Task: estimate the rev-vdW-DF2 result for the band of the Si-H stretch of SiH bonded to three Si (3 modes per cell) at the reacting site before the step N-H* + HfCl4 → N-HfCl3* + HCl on Si(100)-(2×1), with one NH2 and one H on each dimer, and every NH2 on the same side of the row (1.2 nm² cell).
Answer: harmonic wavenumber (intensity-weighted mean) 2050 cm-1

Task: estimate the PBEsol at r²SCAN's lattice result for a H interstitial defect paired with a Ge atom occupying a Si lattice site in alpha-quartz O2Si [#154] (charge +1, C1 symmetry, local vibrational mode: the highest of 2, mainly a stretch of O-H) (remark: rough, as the stretch pulls hard on its neighbours).
Answer: harmonic wavenumber (72-site cell, one k-point) 3135 cm-1

Task: estimate the DFT (r2SCAN) result for an O interstitial defect paired with a C atom occupying a N lattice site in beta-N4Si3 (charge +1, Cs symmetry, local vibrational mode: the 2nd highest of 2, in a phonon gap) (remark: its lab check passed, but had no case like this).
Answer: harmonic wavenumber 814 cm-1, harmonic wavenumber (¹³C in place of ¹²C at the defect's C) 805 cm-1, harmonic wavenumber (¹⁸O in place of ¹⁶O at the defect's O) 799 cm-1 and harmonic wavenumber (³⁰Si in place of ²⁸Si at a Si 1.63 Å from the defect's O) 806 cm-1